{"formula": "asymmetric 61.9° grain boundary (1 -5 5)/(-7 -1 1) (Σ17) in bcc Nb", "xc": "r2SCAN meta-GGA", "remark": "may depend on the cell's size", "maximum interstitial hole radius, hole centre to nearest atom centre [Å]": 2.18}
{"formula": "unsupported 6-cation-layer HfO2 (100) slab cleaved from the monoclinic P21/c phase", "case": "2×1 surface cell, no adsorbates", "xc": "one-shot HSE06 on r2SCAN+rVV10 orbitals and geometries", "remark": "not checked against measurements; the k-mesh can miss a band edge", "bulk-referenced electron affinity (average of the two surfaces) [eV]": 2.92}
{"formula": "reaction [Cd(H2O)7]²⁺ + NO3⁻ ⇌ [Cd(NO3)(H2O)5]⁺ + 2 H2O in aqueous solution", "case": "ligand, in any protonation state: nitrate", "xc": "ωB97M-V/C-PCM//B3LYP-D4 with no outer waters", "remark": "the same calculation in ωB97M-V/SMD missed its lab check", "log stability constant (log₁₀ K) at 25 °C": 5.2}
{"formula": "amorphous SiO2 with 4.1 OH per nm²", "case": "etch step (*O)2SiF(OH) + HCl(g) → (*O)2SiClF + H2O(g) (HCl replacing OH), at a site where one Si atom starts bonded to F at 1.59, O at 1.59, O at 1.61, O at 1.63 Å, 1.45 nm² cell", "xc": "ωB97M-V//r2SCAN+rVV10", "remark": "r2SCAN+rVV10 missed its lab check on barriers; one patch of a glass that a learned potential made; one site of one small amorphous model; the reference surface relaxed to a lower form; the surface is metastable, as it has a lower form", "intrinsic activation energy (relative to the adsorbed reactant) [eV]": 0.82, "energy of the transition state relative to the isolated reactants [eV]": 0.51, "barrier for the reverse step, starting from the adsorbed products [eV]": 0.74, "effective activation energy Ea,eff (largest uphill climb from any state to a later one, desorption included) [eV]": 0.82}
{"formula": "the reaction Mo(CO)2(NO)* → Mo(CO)(NO)* + CO* on Mo(321)", "xc": "rev-vdW-DF2", "remark": "this method missed its lab check; the saddle has no imaginary mode on a rigid slab", "intrinsic activation energy of the surface step, from the adsorbed reactant [eV]": 0.54}
{"formula": "(2×1)-reconstructed Si(100) surface with one Si–OH and one Si–H per dimer, all Si–OH on the same side of the row", "case": "C atom (in C12H33HfN4; bonded to 3 H and C; C-C 1.51 Å) of reacted Hf(NEtMe)4 (turned into C12H33HfN4 (with H from the slab, on O)), adsorbate coverage of 0.42 per nm²", "xc": "r2SCAN ΔSCF on r2SCAN+rVV10 geometries", "remark": "its lab check passed, but had no case like this; other products may be lower", "C 1s core-level binding energy (CLBE, from the surface's pre-adsorption vacuum level, aligned to one measured peak) [eV]": 289.74}
{"formula": "V_O with added N near the a-Al2O3/a-InGaZnO4 interface", "case": "at a depth of 0.4 Å in amorphous Al2O3 from interface 2", "xc": "HSE06 hybrid DFT", "remark": "one site in one model; includes a wider rearrangement of the stack; an unsure charge correction; a lower structure may be missing; not checked against measurements", "energy gain on capture of a free N atom (positive if bound) without change of the charge state +2 [eV]": 2.23, "Eb(N) at EF = EV of a-InGaZnO4 (vs. free N atom, Eb > 0 means bound) [eV]": 5.99, "dissociation energy for release of a free N atom, EF at midgap of a-InGaZnO4 [eV]": 3.37, "binding energy Eb referenced to an isolated N atom, positive for a bound state, for the Fermi level at the conduction band minimum of amorphous InGaZnO4 [eV]": 4.15}
{"formula": "non-crystalline InGaZnO4", "case": "O atom (bonded to 3 In and 1 Zn; 3.82 Å from the defect) at interstitial H (charge -1; as H on metal; nearest metals Zn at 1.6 Å, Zn at 1.8 Å, Ga at 2.6 Å, Zn at 2.7 Å and In at 3.2 Å)", "xc": "r2SCAN meta-GGA", "remark": "not checked against measurements; a learned potential made the glass; usually not the lowest form at this charge; without the cell's charged background, about 0.2 eV higher per unit of positive charge; with the core hole its sign may differ", "O 1s XPS binding energy shift (initial-state approximation) referenced to the mean of all O sites in the defect-free film [eV]": 0.04, "initial-state ΔBE(O 1s) vs. the same atom without the defect [eV]": -0.08}